Simulation summary

[r2SCAN ΔSCF on HSE06 geometries] SiO2 layer on the 4H-SiC(11-20) surface, Si atom (bonded to 1 O at 1.83 Å and 3 C at 1.85 to 1.86 Å; 1.9 Å from the defect's centre; 2.3 Å into the 4H-SiC from the interface) at a C vacancy (charge +1; spin moment 1 μB; 2.2 Å into the 4H-SiC from the interface) in a stack (remark: atoms' shifts narrowly missed their lab check; one small model of the interface; the mean of any spin-split line; atoms move off their sites; the frozen core made Si's shifts 12% too large in test molecules): Si 2p chemical shift relative to the same atom in the absence of the defect = 1.50 eV